{"compound": "Zn4KAsP2", "space_group": "No. 166", "method": "r²SCAN + spin-orbit coupling", "VB spin splitting [meV]": 0.00, "linear-in-k valence-band spin-splitting parameter [eV Å]": 0.00, "conduction-band spin splitting Δ_c [meV]": 0.00, "spin-splitting coefficient α for conduction electrons [eV Å]": 0.00}
{"compound": "AgBSe2", "space_group": "No. 4", "method": "r²SCAN + spin-orbit coupling", "VB spin splitting [meV]": 36, "linear-in-k valence-band spin-splitting parameter [eV Å]": 0.26, "conduction-band spin splitting Δ_c [meV]": 14}
{"compound": "Nb2Mg4O9", "space_group": "No. 165", "method": "r²SCAN + spin-orbit coupling", "VB spin splitting [meV]": 0.00, "linear-in-k valence-band spin-splitting parameter [eV Å]": 0.00, "conduction-band spin splitting Δ_c [meV]": 0.00, "spin-splitting coefficient α for conduction electrons [eV Å]": 0.00}
{"compound": "pyrite-type GeN2", "method": "r²SCAN + spin-orbit coupling", "VB spin splitting [meV]": 0.00, "linear-in-k valence-band spin-splitting parameter [eV Å]": 0.00, "conduction-band spin splitting Δ_c [meV]": 0.00, "spin-splitting coefficient α for conduction electrons [eV Å]": 0.00}
{"compound": "Cs8O3Br2", "space_group": "No. 12", "method": "r²SCAN + spin-orbit coupling", "VB spin splitting [meV]": 0.00, "linear-in-k valence-band spin-splitting parameter [eV Å]": 0.00, "conduction-band spin splitting Δ_c [meV]": 0.00, "spin-splitting coefficient α for conduction electrons [eV Å]": 0.00}
{"compound": "Ca6N3Br2Cl", "space_group": "No. 164", "method": "r²SCAN + spin-orbit coupling", "VB spin splitting [meV]": 0.00, "linear-in-k valence-band spin-splitting parameter [eV Å]": 0.00, "conduction-band spin splitting Δ_c [meV]": 0.00, "spin-splitting coefficient α for conduction electrons [eV Å]": 0.00}
{"compound": "CdF2·2H2O", "space_group": "No. 12", "method": "r²SCAN + spin-orbit coupling", "VB spin splitting [meV]": 0.00, "linear-in-k valence-band spin-splitting parameter [eV Å]": 0.00, "conduction-band spin splitting Δ_c [meV]": 0.00, "spin-splitting coefficient α for conduction electrons [eV Å]": 0.00}
{"compound": "B-type Sc2O3", "space_group": "C2/m", "method": "r²SCAN + spin-orbit coupling", "VB spin splitting [meV]": 0.00, "linear-in-k valence-band spin-splitting parameter [eV Å]": 0.00, "conduction-band spin splitting Δ_c [meV]": 0.00, "spin-splitting coefficient α for conduction electrons [eV Å]": 0.00}
{"compound": "Ca2BN2Br", "space_group": "No. 166", "method": "r²SCAN + spin-orbit coupling", "VB spin splitting [meV]": 0.00, "linear-in-k valence-band spin-splitting parameter [eV Å]": 0.00, "conduction-band spin splitting Δ_c [meV]": 0.00, "spin-splitting coefficient α for conduction electrons [eV Å]": 0.00}
{"compound": "osmium tetracarbonyl dichloride", "space_group": "No. 15", "method": "r²SCAN + spin-orbit coupling", "VB spin splitting [meV]": 0.00, "linear-in-k valence-band spin-splitting parameter [eV Å]": 0.00, "conduction-band spin splitting Δ_c [meV]": 0.00, "spin-splitting coefficient α for conduction electrons [eV Å]": 0.00}
{"compound": "RaSrI4", "space_group": "R-3m", "method": "r²SCAN + spin-orbit coupling", "VB spin splitting [meV]": 0.00, "linear-in-k valence-band spin-splitting parameter [eV Å]": 0.00, "conduction-band spin splitting Δ_c [meV]": 0.00, "spin-splitting coefficient α for conduction electrons [eV Å]": 0.00}
{"compound": "NbPb2K3S6", "space_group": "No. 12", "method": "r²SCAN + spin-orbit coupling", "VB spin splitting [meV]": 0.00, "linear-in-k valence-band spin-splitting parameter [eV Å]": 0.00, "conduction-band spin splitting Δ_c [meV]": 0.00, "spin-splitting coefficient α for conduction electrons [eV Å]": 0.00}
{"compound": "NbNaTe2", "space_group": "No. 194", "method": "r²SCAN + spin-orbit coupling", "VB spin splitting [meV]": 0.00, "linear-in-k valence-band spin-splitting parameter [eV Å]": 0.00, "conduction-band spin splitting Δ_c [meV]": 0.00, "spin-splitting coefficient α for conduction electrons [eV Å]": 0.00}
{"compound": "Bi3KO4I2", "space_group": "No. 38", "method": "r²SCAN + spin-orbit coupling", "VB spin splitting [meV]": 5, "linear-in-k valence-band spin-splitting parameter [eV Å]": 0.07, "conduction-band spin splitting Δ_c [meV]": 330, "spin-splitting coefficient α for conduction electrons [eV Å]": 1.9}
{"compound": "HfCu2Li2S4", "space_group": "No. 12", "method": "r²SCAN + spin-orbit coupling", "VB spin splitting [meV]": 0.00, "linear-in-k valence-band spin-splitting parameter [eV Å]": 0.00, "conduction-band spin splitting Δ_c [meV]": 0.00, "spin-splitting coefficient α for conduction electrons [eV Å]": 0.00}
{"compound": "AlGa3O6", "space_group": "No. 148", "method": "r²SCAN + spin-orbit coupling", "VB spin splitting [meV]": 0.00, "linear-in-k valence-band spin-splitting parameter [eV Å]": 0.00, "conduction-band spin splitting Δ_c [meV]": 0.00, "spin-splitting coefficient α for conduction electrons [eV Å]": 0.00}